Calculated properties

crystal; space group; theory; remark; formation energy [eV/atom]
monoclinic Hf₂S₃Se; C2/m; PET-MAD-S 1.6+D3(BJ) (machine-learned potential); -; -1.81
SrCaAu2Pb2; P-3m1; PBEsol; -; -0.61
In5Ga3As5Sb3; R3m; PBEsol; -; -0.12
monoclinic TiTa₂Nb₄; C2/m; PBEsol; -; 0.01
Al5P2AsSb2; R3m; r²SCAN; -; -0.45
Ni2Cu4Al9; P-3m1; r²SCAN; -; -0.37
tetragonal Mg₂Hf₂Sc; I4/mmm; HSE06; doubtful: it includes the strain energy of another functional's geometry; 0.08
triclinic C₁₀H₁₀AuN₂Te₈; P1̄; HSE06+D3(BJ); doubtful: it includes the strain energy of another functional's geometry; 0.27